1. Ge (Fd-3m), titanium replacing germanium at the Shockley partial of 90° character, Burgers vector 1/6⟨112⟩, line along ⟨110⟩, glide plane (111), core structure: glide set, with the single-period reconstruction, one defect per 16.1 Å of line: HSE06 on r2SCAN geometries (remark: not checked against measurements; an electronic state is unsure) most stable charge state at the dislocation core with the Fermi level at mid-gap 0.00 e, equilibrium charge state q in the bulk for EF = E_VBM + Eg/2 -1 e, 0/-1 charge-state transition energy at the dislocation core, referenced to the bulk valence band edge 0.39 eV, -1/-2 charge-state transition energy at the dislocation core, referenced to the bulk valence band edge 0.49 eV, Fermi level above the bulk VBM at which the defect in the bulk changes between charge states 0 and -1 0.38 eV
2. Si(100)-(2×1) with one OH and one H coadsorbed on each dimer in a non-alternating arrangement along the row, N atom (in C16H41HfN4; bonded to 2 C and Hf; one of 3 alike) of reacted Hf(NEt2)4 (turned into C16H41HfN4 (with H from the slab, on O)), coverage 0.42 per nm²: PBEsol ΔSCF on r2SCAN+rVV10 geometries (remark: not checked against measurements; the surface is metastable, as it has a lower form; other products may be lower) N 1s binding energy shift with respect to N bonded to 2 C and Hf in gas-phase tetrakis(diethylamido)hafnium -0.52 eV
3. CH3CHCHC(CH3)O* on Al-terminated Ni2Al3(10-11): detailed balance with unit sticking on RPBE//rev-vdW-DF2 (remark: the same calculation in rev-vdW-DF2 missed its lab check on binding energies) desorption rate constant at 200 °C, log10(k/s⁻¹) -1.8, desorption rate constant at 300 °C, log10(k/s⁻¹) 1.8, desorption rate constant at 400 °C, log10(k/s⁻¹) 4.3
4. SiH2I–I bond-breaking step SiH2I2* → SiH2I* + I* on Si-terminated Mo3Si(110) with 3.7 PF3 nm⁻² preadsorbed, 1.35 nm² cell: harmonic transition-state theory on RPBE//rev-vdW-DF2 (remark: the layer rearranges into a higher form than its reference, and a lower one may exist; only an estimate, as no saddle converged) log10 kb (s⁻¹ per site, unit coverages) at 300 °C 3.3, decadic logarithm of the reactive sticking coefficient at 300 °C in the absence of blocking by the layer -15.1
5. bare Al(111) surface, ordered monolayer of the carboxylic acid C13H10O2 (R-COOH → RCOO* + ½ H2, R = biphenyl-4-yl), 3.63 molecules per nm², 1 per cell: r2SCAN+rVV10 on rev-vdW-DF2 geometries (remark: this kind of calculation missed its lab check; such changes were mostly too negative; a thicker slab binds a little more weakly) ΔWF upon coating -1.43 eV
6. unsupported 6-cation-layer HfO2 (111) slab cleaved from the monoclinic P21/c phase, bare, doped with 1 Ti for Hf per 49 Å² cell, dopants in the second cation layer: one-shot HSE06 on r2SCAN+rVV10 orbitals and geometries (remark: the same calculation in r2SCAN+rVV10 missed its lab check) titanium segregation energy E_seg (zero at mid-film, negative = more stable) -0.146 eV per Ti
7. alpha-AlF3 (01-12), 6-fold coordinated site, reaction Al(CH3)3* → Al vacancy + Al(CH3)3(g) at a top Al atom (originally bonded to 6 F), 1.92 nm² cell: r2SCAN+rVV10 (remark: not checked against measurements) E_des of the etch product 3.58 eV
8. Rh(cyclo[CCH2CH2CHCHCH2CH2CH])(EtCp) at Rh(100): rev-vdW-DF2 (remark: an adsorbate's ring lies on the surface, and has nearly left its metal; some starts fell apart, so it may be short-lived) net Bader charge of the adsorbate -0.25 e, change in work function due to adsorption of one adsorbate per 1.82 nm² -1.16 eV, highest-frequency harmonic mode of the adsorbate 3094 1/cm